DFT results

[ωB97X-D3(BJ)] gaseous Cu(O2CH), name: (formato)copper: ZPE correction = 0.629 eV, min. harmonic vib. freq. = 177 1/cm, harmonic wavenumber of the highest-frequency mode = 3053 1/cm
[DFT (r2SCAN)] D022 Al3Ti(112) / 4 atomic planes of hcp Ru(0001) / D022 Al3Ti(112) junction, bottom layer first, near-coincidence cell with 3, 13 and 3 surface unit cells, strain no more than 2.6%, twist angles between neighbouring crystals' close-packed directions θ_1 = 19°, θ_2 = 19°, leads mutually twinned (remark: an idealized interface): interlayer spacing (between the Ru and the upper Al3Ti) = 2.19 Å, shortest distance from Ru atoms in the ruthenium layer to Al atoms in the upper Al₃Ti = 2.44 angstrom, shortest distance from Ru atoms in the ruthenium layer to Ti atoms in the upper Al₃Ti = 2.35 angstrom
[ωB97M-V//ωB97X-D3(BJ)] gaseous SiMe2(vinyl), name: dimethyl(vinyl)silicon: energy of the optimised cation relative to the vertically ionised molecule = -0.93 eV, change in anion energy upon geometry optimization from the neutral structure = -0.51 eV
[r²SCAN+rVV10//rev-vdW-DF2] ligand transfer from Al(CH₃CH(CH₂)CH₃)3Cl* to TiCl₃* giving Al(CH₃CH(CH₂)CH₃)2Cl* and Ti(CH₃CH(CH₂)CH₃)Cl₃* on Al-terminated Al₃Ti(110) (remark: the same calculation in rev-vdW-DF2 missed its lab check; may include the slab's own magnetism; only an estimate, as no saddle converged): E_TS − E_IS, with the reactants adsorbed separately as the initial state = 0.76 eV
[r²SCAN on r²SCAN+rVV10 geometries] bare Mo(110), Cl atom (bonded to 3 Mo of the surface; one of 3 alike) of reacted InCl3 (split into In (on Mo) and 3 × Cl (on Mo)), coverage 0.89 per nm² (remark: other products may be lower): Bader effective charge of chlorine in the ground state = -0.64 e, Q_Bader of Cl (final state, incl. core-hole charge) = -0.11 e, change in adsorbate Bader electron population from the ground state to the core-hole state (overestimates electron transfer) = 0.54, full span of initial-state Cl 2p3/2 XPS shifts within the set of like atoms (highest − lowest) = 0.08 eV
[r²SCAN+rVV10] polar orthorhombic (Pca21) ZrO2 with Lu on 6.25% of the cation sites and Ta on 6.25% of the cation sites, stress-free, one quasi-random Zr28Lu2Ta2O64 cell, uniform polarization reversal through the tetragonal structure (remark: not checked against measurements): ΔE(reversed − initial), same dopant site occupancy = -2.6 meV per formula unit, switched charge density along c divided by two (P_s) = 53.5 μC/cm2
[DFT (r2SCAN)] near-interface regular In–O bond, a-HfO₂ on a-In₃GaZn₂O₈, 2.3 Å into the amorphous In3GaZn2O8 from interface 1, total charge 0, reaction: In-O + H2 → In-H + H-O (remark: one path at one site in one model; the bonds that change differ from those named; only H's modes are counted; not checked against measurements): ZPE(TS) − ZPE(initial state), H isotope = -0.028 eV, zero-point energy of the transition state minus that of the reactant state, with deuterium = -0.020 eV, ZPVE correction to the reverse reaction barrier with H = -0.110 eV, zero-point energy correction to the reverse barrier for deuterium = -0.078 eV, ZPE correction to the reaction energy (H) = 0.082 eV, reaction-energy shift from zero-point motion for ²H = 0.058 eV
[DD-PBE0] amorphous InGaZnO₄ with an O vacancy, mean across samples, E_F at CBM, reservoir ½O₂ (remark: a learned potential made the glass; not checked against measurements): formation energy of the most stable site plus percolation barrier for migration, charge +2 = 4.39 eV
[r²SCAN ΔSCF on HSE06 geometries] Al2O3 on In-terminated InP(001), Al atom (bonded to 5 O at 1.80 to 1.91 Å; 5.5 Å into the amorphous Al2O3 from the interface) in a stack (remark: atoms' shifts narrowly missed their lab check; one small model of the interface; the frozen core made Al's shifts 12% off in test molecules): Al 2p XPS peak shift towards higher binding energy from the average position inside the amorphous Al₂O₃ = 0.01 eV
[ωB97M-V//PBE0-D3(BJ)] gas-phase reaction PtO2 → Pt + O2 (remark: this method missed its lab check on main-group barriers; unsure, as CCSD(T) disagrees; spin-contaminated): activation enthalpy at 298 K (one step) = 335.7 kJ mol⁻¹
[r²SCAN-D4//ωB97X-D3(BJ)] gas-phase dissociation Ta(NEt)F3 → TaF3 + NEt (remark: not checked against measurements): bond strength (BDE, 0 K) = 5.85 eV
[PBEsol ΔSCF on r²SCAN+rVV10 geometries] adsorbate-free Ru (0001) facet, C atom (bonded to H, O and C, and to 2 Ru of the surface) of intact adsorbed butanal, 0.99 nm⁻² coverage (remark: its lab check passed, but had no case like this): C 1s core-electron binding energy (CEBE) from E_F on a scale anchored to one measured line = 285.69 eV
[HSE06 on r²SCAN geometries] amorphous indium gallium zinc oxide with an atomic ratio of In:Ga:Zn = 1:3:2, Ga atom (bonded to 4 O; 3.82 Å from the defect) at an O vacancy holding two H (charge +2; as one H on metal and a hydroxyl; the missing O was bonded to 1 In, 1 Ga and 2 Zn; nearest metals Ga at 1.7 Å, Zn at 2.1 Å, Zn at 2.3 Å, In at 2.8 Å and Ga at 3.5 Å) (remark: such values missed their lab check; a learned potential made the glass): ⁷¹Ga quadrupole coupling constant (C_Q) = 14.2 MHz
[RPBE ΔSCF on r²SCAN+rVV10 geometries] pristine NiSi(010) in the Pnma setting with b as the smallest lattice parameter, F atom (bonded to Si of the surface) of reacted CH2F2 (split into CH2F (on Si) and F (on Si)), 0.89 nm⁻² coverage (remark: not checked against measurements; the thin slab distorts; the surface is metastable, as it has a lower form; other products may be lower): BE(F 1s) + Φ(adsorbate-free surface) − BE(F 1s, F bonded to C in CH₂F₂ gas) = -4.04 eV
[ωB97M-V/SMD//B3LYP-D4 with no outer waters] aqueous conversion of [In(C2H3O2)(OH)(H2O)4]⁺ (octahedral, singlet, ligand bound by 1 carboxyl O) to [In(C2H3O2)(OH)(H2O)4]⁺ (pentagonal bipyramidal, singlet, ligand bound by 2 carboxyl O), ligand, in any protonation state: acetate (remark: not checked against measurements): standard Gibbs energy difference (products − reactants) at 25 °C = 1.7 kJ mol⁻¹
[DFT (PBEsol)] perovskite SrTiO3 with 1 La for Sr and 1 Na for Sr in 8 formula units, lowest arrangement found, stress-free, space group C2, pseudocubic axes a ≤ b ≤ c, single domain at 0 K and fixed strain (remark: the same calculation in r2SCAN+rVV10 missed its lab check; a very soft mode makes the permittivity uncertain along one axis; functionals disagree over twofold along one direction; functionals disagree on whether it's polar; the cell is polar, so this may be a frozen ferroelectric's response; omits the quantum motion that keeps real SrTiO3 non-polar): Tr(ε_static)/3 = 570, a-axis static dielectric constant = 341, static permittivity ε_b = 341, ε_c(0) = 1020
[optB88-vdW//rev-vdW-DF2] Al(CH3CH(CH2)CH3)2Cp adsorbed on Al/Ni-terminated NiAl(110) (remark: the same calculation in rev-vdW-DF2 missed its lab check; some starts fell apart, so it may be short-lived): formation energy relative to gas-phase Al(CH₃CH(CH₂)CH₃)2Cp = -1.21 eV, formation energy E_f with respect to solid aluminum and gaseous CH₄ and H₂ = 9.45 eV
[r²SCAN+rVV10 with HSE06 band edges] 2H-moly disulfide (space group P6₃/mmc, no. 194), Pᵢ defect (remark: a lower state may be missing): most positive thermodynamically stable charge state = 0.00 e, lowest charge state that is stable = -1 e
[ωB97M-V//ωB97X-D3(BJ)] gas-phase dissociation AlBr3(SMe2)⁺ → AlBr2(SMe2) + Br⁺ (remark: not checked against measurements): reaction energy for dissociation at 0 K = 6.82 eV
[r²SCAN-D4/SMD//B3LYP-D4] aqueous cleavage of the Si-O bond of Si(OH)2-O in the ring Si(OH)2O(SiH2O)2 (a cluster model of strained SiO2) by HF with H3O⁺, 3 extra explicit H2O, [preassociated etchant] = 1 M, associative mechanism (remark: this method missed its lab check): ΔG_RC relative to isolated reactants (T = 25 °C) = 24.2 kJ mol⁻¹, Gibbs free energy of the first transition state (Si-F bond formation and H transfer) relative to the separated reactants at 25 °C = 60.9 kJ mol⁻¹, free-energy difference at 25 °C (first intermediate, an adduct, minus separated reactants) = 44.4 kJ mol⁻¹, relative Gibbs energy of TS2 (hydrogen transfer, 25 °C, separated reactants as zero) = 46.1 kJ mol⁻¹, Gibbs free energy change from the separated reactants to the second intermediate, an adduct, at 25 °C = 42.7 kJ mol⁻¹, ΔG of the product complex vs. separated reactants (25 °C) = -3.8 kJ mol⁻¹
[ωB97M-V//ωB97X-D3(BJ)] gaseous [LiF]2, name: lithium fluoride dimer (remark: not checked against measurements; unsure, as CCSD(T) disagrees): IE_v = 12.05 eV, IE_ad = 10.35 eV
[r²SCAN-D4/SMD//B3LYP-D4] aqueous-phase Si–N bond breaking by HF in silicon nitride modeled by the Si(NH₂)₃-N(SiH₃)₂ cluster, 3 additional explicit water molecules, 1 M etchant, associative pathway, not the lowest path found (remark: this method missed its lab check; ωB97M-V's Si-N barriers are far below those from measured etch rates): activation free energy at 25 °C (largest rise from the reactants or any earlier minimum) = 74.0 kJ mol⁻¹
[HSE06 on r²SCAN+rVV10 geometries] missing O atom at the (110) 180° domain wall of ferroelectric orthorhombic Hf₀.₅Zr₀.₅O₂ (space group Pca2₁), with the tetragonal pattern reversed and the polar layers in register, cations ordered in planes that alternate along c, charge 0, defect at (0.25, 0.25, 0.25) of the non-polar parent's cell, 4-fold O site, one defect per 74 Å² of wall (remark: not checked against measurements): E_bind (defect–wall, positive when attractive) = 0.033 eV, absolute domain-to-domain energy difference of the defect = 0.025 eV
[PBE0-D3(BJ)/SMD//B3LYP-D4] the aqueous cleavage of the Si-N bond of Si(OH)3-NHSiH3 (a cluster model of silicon nitride) by H2O2 (keeping its O-O bond), 3 further explicit waters, etchant at 1 mol/L, associative path (remark: this method missed its lab check; the change with temperature is unreliable; ωB97M-V's Si-N barriers are far below those from measured etch rates): log10 of the per-bond transition state theory rate in s⁻¹ at 80 °C in 1 M etchant = -1.4